First-principles data

[r2SCAN] HfNb2Sn (#131): volume = 19.6 Å³ per atom
[r2SCAN+rVV10] GeAs4 (#166): net magnetic moment = 0.00 μB per atom